DFT results

MoCo2Al (Fm-3m)
functional: r2SCAN
net magnetic moment μ: 0.75 μ_B/atom

Lu2IrCrO8 (Cmmm)
functional: HSE06
net magnetic moment μ: 0.25 μ_B/atom

TmMg3 (Pm-3m), on the lattice of TmIn3
functional: PBEsol+U
net magnetic moment μ: 0.26 μ_B/atom

BaSrCaFeSe6 (P42/mmc)
functional: PBEsol
net magnetic moment μ: 0.26 μ_B/atom